When interstitial H near the interface of Si3N4 on Si(001) (0.5 Å into the Si from interface 1, bonded to 1 N at charge +1, bonded to 2 Si at charge -1) is calculated with HSE (remark: one site in one model; one charge is only metastable; this method missed its lab check; includes rebonding), the ΔQ = (Σ m_i ΔR_i²)^½ between charge states +1 and -1 is 5.7 amu^½ Å.
When a Sr-for-Hf substitution in monoclinic HfO2 (net magnetization 1 μB (q = -1), 0 μB (q = -2)) is calculated with HISS (remark: one charge is never the lowest (negative U)), the ΔQ in the one-dimensional configuration coordinate diagram (-1/-2) is 3.54 amu^½ Å and the largest single-atom relaxation between charge states -1 and -2 is 0.26 Å.
We ran HSE on an Ag-for-Ga substitution in InGaZnO4 (space group P2/m) (ordered cation arrangement, net magnetization 1 μB (q = -1), 0 μB (q = -2)) and found that its ΔQ in the one-dimensional configuration coordinate diagram (-1/-2) is 3.49 amu^½ Å and its largest single-atom relaxation between charge states -1 and -2 is 0.37 Å.
When interstitial H near the interface of Si3N4 on the polar faces of Al0.25Ga0.75N (defect bound to 1 N at q = +1 and to 1 Si at q = -1, located in amorphous Si3N4 5.4 Å from interface 2 with N-polar (000-1) Al0.25Ga0.75N) is calculated with HSE (remark: one site in one model; one charge is only metastable; includes a wider rearrangement of the stack; not converged with the cell's size; this method missed its lab check; includes rebonding), the ΔQ = (Σ m_i ΔR_i²)^½ between charge states +1 and 0 is 10.1 amu^½ Å.
When a Cu-for-Hf substitution in ordered Hf0.5Zr0.5O2 (space group Pc) (net magnetization 3 μB (q = +2), 4 μB (q = +1), metastable geometry for q = +1) is calculated with DD-r2SCAN (remark: the same atoms are lower as another defect; one charge is never the lowest (negative U)), the ΔQ in the one-dimensional configuration coordinate diagram (+2/+1) is 3.13 amu^½ Å and the largest single-atom relaxation between charge states +2 and +1 is 0.28 Å.
When a twofold-coordinated O with a dangling bond (bonded to two Hf) near the a-HfO2/monolayer-WS2 interface (a-HfO2 side of interface 1, d = 1.2 Å) is calculated with HSE06+D3(BJ) (remark: one site in one model; one charge is only metastable; the glass itself may hold the carrier; this method missed its lab check; includes rebonding), the ΔQ = (Σ m_i ΔR_i²)^½ between charge states +1 and -1 is 18.2 amu^½ Å.
We ran HSE on a pair made of interstitial O and a substitutional Se impurity in Si (net magnetization 0 μB (q = +2), 1 μB (q = +1)) and found that its ΔQ in the one-dimensional configuration coordinate diagram (+2/+1) is 0.71 amu^½ Å and its largest single-atom relaxation between charge states +2 and +1 is 0.05 Å.
When interstitial O near the interface of amorphous HfO2 on amorphous InGaZn4O7 (4.3 Å into the amorphous HfO2 from interface 1, bonded to 2 Hf + 1 O at charge +2, bonded to 3 Hf at charge -2) is calculated with HSE (remark: one site in one model; one charge is only metastable; the glass itself may hold the carrier; not converged with the cell's size; this method missed its lab check; includes rebonding), the ΔQ = (Σ m_i ΔR_i²)^½ between charge states 0 and -1 is 20.6 amu^½ Å.